| crystal | symmetry | system | functional | remark | result | lab value |
|---|---|---|---|---|---|---|
| α-Si2Sr(001) surface | - | 6.6 Å slab | PET-MAD-S 1.6+D3(BJ) (machine-learned potential) | - | surface energy 1.00 J/m^2 | - |
| MgCd4Se3Te2 | Cm | Li substituting for Cd (site 4 of 4), 1 in 12 | PET-MAD-S 1.6+D3(BJ) (machine-learned potential) | - | energy of substitution -0.65 eV | - |
| Sb2Se2Te | R-3m | nanosheet, 2-layer stack | r²SCAN+D4 | - | IP 5.41 eV | - |
| 1T-SSeSn | - | nanosheet, 5-layer stack | LDA | doubtful: the gap is so narrow that the bands may be inverted | electron effective mass 0.34 m_e | - |
| Ge2SbScTe5 | P3m1 | neutral Ge-on-Sb antisite defect, 36-atom supercell, elemental reference states | r²SCAN+rVV10 | doubtful: it includes the strain energy of another functional's geometry | defect formation enthalpy ΔH_f 0.20 eV | - |
| RhPd2 | P-3m1 | (0001) surface, 6.7 Å film | r²SCAN | - | theoretical band gap 0.00 eV | - |
| HfOs | Pm-3m | - | GGA-PBEsol | - | length of lattice vector a 3.219 Å; ρ_calc 18.35 g/cm^3; ⟨d_NN⟩ 2.788 Å; separation of the closest pair of atoms 2.788 Å | a = 3.239 Å (CsCl type) |
| GeNbSi3Ti | C2 | - | SevenNet-l3i5 (machine-learned potential) | without LO-TO splitting | highest-frequency Γ mode without LO–TO splitting 419 cm^-1 | - |
| Mg2N2Sr(11-20) surface | P-3m1 | 5.5 Å slab | HSE06 | - | theoretical band gap 0.88 eV | - |
| ordered MoGe0.5Si1.5(010) surface | Amm2 | 4.6 Å slab | GGA-PBEsol | - | ⟨d_NN⟩ 2.516 Å; geometric slab thickness excluding atomic radii 2.780 Å; separation of the closest pair of atoms 2.482 Å | - |
| ordered GaSe0.75S0.25 | Imm2 | - | PBE0@PBE | - | theoretical widest gap in the density of states around E_F 2.365 eV; theoretical energy gap between occupied and unoccupied states 2.365 eV | - |
| Ga2NP(11-20) surface | P3m1 | 7.0 Å slab | GGA-PBEsol | - | ⟨d_NN⟩ 1.998 Å; geometric slab thickness excluding atomic radii 6.348 Å; separation of the closest pair of atoms 1.853 Å | - |
| hexagonal PdTe | - | Au atom occupying a Pd lattice site, 1/16 substitution | r²SCAN | - | length of lattice vector a 4.201 Å; lattice constant c 5.742 Å; average nearest-neighbor distance at the 8-coordinate dopant site 2.885 Å; relative change in volume per atom 0.902 % | - |
| ordered Mo0.5W0.5Si2 | Cmmm | - | PET-OMat-S (machine-learned potential) | - | lowest zone-centre optic mode frequency (negative when imaginary) 183.2 cm^-1 | - |
| ordered Sc0.75Ga0.25N | C2/m | - | LDA | - | hole effective mass m_h* harmonically averaged over directions 0.457 m_e | - |
| CsFLaN(11-20) surface | R3m | 7.7 Å slab | RPBE | - | surface energy 0.46 J/m^2 | - |
| MoNi | - | (110) thin film, film thickness ~11 Å, {100}-oriented with respect to the parent cubic axes, Pt in place of the outermost Ni | GGA-PBEsol | - | density of states N(E) averaged over approximately E_F ± 0.2 eV 1.050 states/eV per atom | - |
| AlGa3Te2SeS | P3m1 | - | PBE+D3(BJ) | - | electron effective mass 0.16 m_e | - |
| As2CaPd2(100) surface | I4/mmm | 6.4 Å slab | GGA-PBEsol | - | vacuum work function 4.13 eV | - |
| V2W2MoC3N2 | Cm | - | GGA-PBEsol | - | density of states N(E) averaged over approximately E_F ± 0.4 eV 0.196 states/eV per atom | - |
| PdSSe(100) surface | Pca21 | 8.7 Å slab | WC | doubtful: it includes the strain energy of another functional's geometry | surface energy 0.65 J/m^2 | - |
| Li2MoO4V | P-1 | - | TPSS | - | density of states N(E) averaged over approximately E_F ± 0.4 eV 0.405 states/eV per atom | - |
| MoS2Se2Ti | P-6m2 | - | r²SCAN+D3(BJ) | - | length of lattice vector a 3.318 Å; lattice constant c 12.41 Å | - |
| RbMgBO3 | P63/mmc | Si substituting for B, 1 in 6 | GGA-PBEsol | - | theoretical energy gap between occupied and unoccupied states 1.204 eV | - |
| ordered Mg0.5Zn0.5O | - | (11-20) thin film, film thickness ~8 Å, {110}-oriented with respect to the parent cubic axes, Sn in place of the outermost Mg | GGA-PBE | - | electron affinity (EA) 3.37 eV | - |
| FeNiTe2(11-20) surface | P-3m1 | 7.8 Å slab | PBE+rVV10L | doubtful: it includes the strain energy of another functional's geometry | surface energy 0.67 J/m^2 | - |
| 2H-SZn | - | Br atom occupying a S lattice site, 12.5% Br doping, -0.5% biaxial strain in the (0001) plane | GGA-PBE | - | length of lattice vector a 3.827 Å; lattice constant c 6.523 Å; average nearest-neighbor distance at the 4-coordinate dopant site 2.800 Å; relative change in volume per atom 3.112 % | - |
| ordered In0.5Al0.5As0.5Sb0.5 | Pm | - | PET-OMat-S+D3(BJ) (machine-learned potential) | - | bulk elastic modulus 53 GPa | - |
| CuSe2 | Pa-3 | (001) surface, 9.1 Å film | GGA-PBE | - | density of states N(E) averaged over approximately E_F ± 0.2 eV 0.670 states/eV per atom | - |
| As3GaIn5N3 | P31m | Ge atom occupying an In lattice site (3-fold site), Ge doping level: 20% | LDA | - | length of lattice vector a 6.474 Å; lattice constant c 6.475 Å; average nearest-neighbor distance at the 3-coordinate dopant site 2.422 Å; relative change in volume per atom -1.169 % | - |
| Ge2Ru2Th(100) surface | I4/mmm | 8.5 Å slab | MACE-MPA-0 (machine-learned potential) | - | surface energy 1.58 J/m^2 | - |
| tetragonal HfO3Sr(100) surface | - | 8.6 Å slab | vdW-DF-C09 | - | IP 5.83 eV | - |